DFT-r2SCAN predicts that NiCu₅Zn₆ (space group Immm, No. 71) has a nearest neighbours (Ni–Zn) of 2.48 Å and a nearest neighbours (Cu–Zn) of 2.50 Å. DFT-r2SCAN gives V₆CoIr₅ (space group C2/m, No. 12) a nearest neighbours (V–Co) of 2.42 Å, a nearest neighbours (V–Ir) of 2.49 Å and a nearest neighbours (V–V) of 2.58 Å. DFT-r2SCAN gives In₇GaSn₄ (space group C2/m, No. 12) a nearest neighbours (In–Ga) of 2.78 Å and a nearest neighbours (In–Sn) of 2.97 Å. r2SCAN+U gives Cs3VCl6·4H2O (space group Immm) a nearest neighbours (O–H) of 0.99 Å, a nearest neighbours (V–O) of 1.99 Å, a nearest neighbours (H–Cl) of 2.06 Å, a nearest neighbours (V–Cl) of 2.38 Å and a nearest neighbours (Cs–Cl) of 3.46 Å. DFT-r2SCAN gives Mg₈Pd₂Bi (space group C2/m, No. 12) a nearest neighbours (Mg–Pd) of 2.64 Å and a nearest neighbours (Mg–Bi) of 3.03 Å. DFT-r2SCAN gives TmRhAl (space group Pnma, No. 62) a nearest neighbours (Rh–Al) of 2.57 Å and a nearest neighbours (Tm–Rh) of 2.83 Å. DFT-r2SCAN gives BaMg₂CrN₄ (space group Pmn2₁, No. 31) a nearest neighbours (Cr–N) of 1.72 Å, a nearest neighbours (Mg–N) of 2.06 Å and a nearest neighbours (Ba–N) of 2.61 Å. DFT-r2SCAN predicts that CoCrS₃ (space group P2₁/m, No. 11) has a nearest neighbours (Co–S) of 2.22 Å and a nearest neighbours (Cr–S) of 2.32 Å. DFT-r2SCAN predicts that La₂YInO₆ (space group P2₁/c, No. 14) has a nearest neighbours (In–O) of 2.16 Å, a nearest neighbours (Y–O) of 2.23 Å and a nearest neighbours (La–O) of 2.37 Å. DFT-r2SCAN gives MnNi₃ (space group Pmmn, No. 59) a nearest neighbours (Ni–Ni) of 2.46 Å and a nearest neighbours (Mn–Ni) of 2.51 Å. DFT-r2SCAN gives Ca₄Au₅Si₃ (space group Cm, No. 8) a nearest neighbours (Au–Si) of 2.50 Å, a nearest neighbours (Si–Si) of 2.53 Å, a nearest neighbours (Ca–Au) of 2.97 Å and a nearest neighbours (Ca–Si) of 3.06 Å. DFT-r2SCAN gives Zr₆AuAl (space group P4/mmm, No. 123) a nearest neighbours (Zr–Al) of 3.08 Å, a nearest neighbours (Zr–Au) of 3.08 Å and a nearest neighbours (Zr–Zr) of 3.08 Å. r2SCAN+rVV10 predicts that Rb₃Pu₂HfTe₆ (space group C2/m, No. 12) has a nearest neighbours (Hf–Te) of 2.94 Å, a nearest neighbours (Pu–Te) of 3.17 Å and a nearest neighbours (Rb–Te) of 3.56 Å. DFT-r2SCAN gives Ba2Ag3Zn4In (space group P-4m2) a nearest neighbours (Ag–Zn) of 2.68 Å, a nearest neighbours (Zn–In) of 2.75 Å and a nearest neighbours (Ba–Zn) of 3.55 Å. r2SCAN+rVV10 predicts that uranyl tellurite (space group Pbcm, No. 57) has a nearest neighbours (U–O) of 1.80 Å and a nearest neighbours (Te–O) of 1.88 Å. DFT-r2SCAN predicts that LiSr₂BiS₄ (space group Imma, No. 74) has a nearest neighbours (Li–S) of 2.79 Å, a nearest neighbours (Bi–S) of 2.82 Å and a nearest neighbours (Sr–S) of 2.95 Å. DFT-r2SCAN predicts that Ca₂ZnHfS₅ (space group Cmc2₁, No. 36) has a nearest neighbours (Zn–S) of 2.25 Å, a nearest neighbours (Hf–S) of 2.48 Å and a nearest neighbours (Ca–S) of 2.81 Å. DFT-r2SCAN gives BaMg4Ag2 (space group P42/mnm) a nearest neighbours (Mg–Ag) of 2.88 Å and a nearest neighbours (Ba–Ag) of 3.36 Å. DFT-r2SCAN predicts that Ca2Rh3O8 (space group C2/m) has a nearest neighbours (Rh–O) of 1.94 Å and a nearest neighbours (Ca–O) of 2.30 Å. r2SCAN+U predicts that BaNi2In8O15 (space group Cmc21) has a nearest neighbours (Ni–O) of 2.07 Å, a nearest neighbours (In–O) of 2.09 Å and a nearest neighbours (Ba–O) of 2.78 Å. DFT-r2SCAN predicts that Ti₃Ni₃N (space group Fd-3m, No. 227) has a nearest neighbours (Ti–N) of 2.07 Å and a nearest neighbours (Ni–Ni) of 2.37 Å. DFT-r2SCAN predicts that LiAgS (space group Cmme) has a nearest neighbours (Ag–S) of 2.40 Å and a nearest neighbours (Li–S) of 2.46 Å. r2SCAN+rVV10 gives Cs₂ReBrCl₅ (space group I4mm, No. 107) a nearest neighbours (Re–Cl) of 2.37 Å, a nearest neighbours (Re–Br) of 2.52 Å and a nearest neighbours (Cs–Cl) of 3.62 Å. DFT-r2SCAN predicts that Ta12Sn3Sb (space group Pmmm) has a nearest neighbours (Ta–Ta) of 2.64 Å, a nearest neighbours (Ta–Sb) of 2.94 Å and a nearest neighbours (Ta–Sn) of 2.95 Å.